DFT results

We ran r²SCAN + SOC on BaPt2P3 [P21/c] (remark: The undoped crystal's own electrons and holes change the coefficient by 10 μV/K or more up to 10¹⁸ per cm³ at 300 K, up to 10²⁰ at 600 K and up to 10²⁰ at 900 K, and the second set's often at heavier doping and lower temperature too. Those values hang on the gap, and on giving electrons and holes the same relaxation time. r2SCAN usually makes a gap too narrow. HSE06 gives these bands a gap of 0.46 eV) and found that its Seebeck coefficient along the maximum-conductivity direction at zero doping and T = 300 K is 106 μV K⁻¹, its Seebeck coefficient along the maximum-conductivity direction at zero doping and T = 600 K is 59 μV K⁻¹, its Seebeck coefficient along the maximum-conductivity direction at zero doping and T = 900 K is 29 μV K⁻¹, its undoped Seebeck coefficient along the second-best conducting direction at 300 K is 93 μV K⁻¹, its undoped Seebeck coefficient along the second-best conducting direction at 600 K is 114 μV K⁻¹ and its undoped Seebeck coefficient along the second-best conducting direction at 900 K is 84 μV K⁻¹.
When orthorhombic antimony selenide [Pnma] is calculated with HSE06 + SOC, the relaxation-time-normalized electrical conductivity of the undoped crystal parallel to the a axis at 900 K is 0.00072 ×10¹⁸ per Ω m s, the ratio of b-axis electrical conductivity to relaxation time at 900 K without doping is 0.0095 ×10¹⁸ per Ω m s and the undoped electrical conductivity over relaxation time along the c axis at 900 K is 0.0035 ×10¹⁸ per Ω m s.
We ran r2SCAN on CsSb(PO4)2 [P-3] (at 600 K) and found that its frequency ω at which the normalized cumulative κ_L reaches 50% is 67 1/cm and its frequency ω at which the normalized cumulative κ_L reaches 90% is 388 1/cm.
We ran r²SCAN + SOC on electron carriers in RbLuSe2 [R-3m] and found that its highest power factor normalised by the relaxation time at 300 K is 12 ×10¹⁰ W/(m K² s), its highest power factor normalised by the relaxation time at 600 K is 34 ×10¹⁰ W/(m K² s) and its highest power factor normalised by the relaxation time at 900 K is 61 ×10¹⁰ W/(m K² s).